First-principles data

Formula & Case & Method & Remark & Result \\
\hline
Si dangling bond (backed by two Si and one O) with added OH near the interface of HfO2 on Si(001) & 0.5 Å beneath the top (001) surface of Si in contact with HfO₂, interface 1 & HISS & one site in one model; the site was built around H, so may be tight; a lower structure may be missing; not checked against measurements & binding energy of OH at the defect relative to a free OH radical (positive if bound), same charge 0 before and after 5.30 eV; binding energy (positive if bound) relative to a free OH radical (Fermi level at the VBM of Si) 4.88 eV; binding energy (positive if bound) relative to a free OH radical (Fermi level at mid-gap of Si) 5.30 eV; binding energy (positive if bound) relative to a free OH radical (Fermi level at the CBM of Si) 5.26 eV \\
aqueous cleavage of the Si-F bond of SiF3-F by HO2⁻ (keeping its O-O bond) & with 3 extra explicit water molecules and 1 M etchant, via an associative route & r²SCAN-D4/SMD//B3LYP-D4 & this method missed its lab check; the change with temperature is unreliable & log10 of the Eyring rate constant per bond (s⁻¹) at 80 °C and 1 M etchant 4.0 \\
Si(100)-(2×1):H with H–Si–Si–H dimers & Ni atom (in C10H10Ni; bonded to 8 C) of reacted NiCp2 (inserted into a surface Si-Si bond), θ = 0.85 nm⁻² & PBEsol ΔSCF on r²SCAN+rVV10 geometries & not checked against measurements; other products may be lower; less sure for a transition metal in a compound & ΔBE(Ni 2p3/2) vs. gas-phase Ni(CO)₄ (reference Ni bonded to 4 C) -3.60 eV \\
H impurity at the Σ9 (114)[11̄0] symmetric tilt grain boundary in body-centered cubic W & one segregated atom for every 0.85 nm² of boundary & PBEsol & the same calculation in r2SCAN missed its lab check & solute binding energy at the most stable site relative to an interstitial site in bulk W, negative if bound -1.12 eV \\
Laves phase RbBi₂ & r2SCAN-relaxed structure & r²SCAN with spin–orbit coupling & without dispersion, so weakly bound layers or chains may lie too far apart & ⟨vF⟩ 8.79 ×10⁵ m/s \\
the Σ3 (112)[1-10] symmetric tilt grain boundary in fluorite NiSi2 & - & PBEsol + Landauer transport & the same calculation in r2SCAN missed its lab check on pure metals' clean boundaries & areal resistance 1.80 fΩ m²; average probability of electron reflection 51.8 %; Landauer–Büttiker conductance per unit area 0.2881 ×10¹⁵ S/m² \\
amorphous indium-gallium oxide (3:1 In:Ga) & Ga atom (with a share of the trapped electrons; neighbours O at 1.86, 1.87 and 1.99 Å; nearest metal In at 2.79 Å; 1.6 Å from the defect) at an O vacancy (charge 0; the missing O was bonded to 3 In and 1 Ga; nearest metals Ga at 1.6 Å, In at 1.9 Å, In at 2.4 Å, In at 2.5 Å and In at 3.7 Å) & r2SCAN & not checked against measurements; a learned potential made the glass; with the core hole its sign may differ & Ga 1s binding energy shift in the initial-state approximation, relative to the Ga mean in the pristine film 0.53 eV; initial-state Ga 1s core-level binding energy shift relative to the same atom in the defect-free structure 0.14 eV \\
gaseous InMe2(GeH3)⁻ & doublet, anion of: (germyl)dimethylindium & ωB97X-D3(BJ) & - & distance from central In to ligand C 2.218 Å; internuclear separation R(In–Ge) 2.640 Å; C-In-C bond angle 109 degrees; angle C-In-Ge 108 degrees \\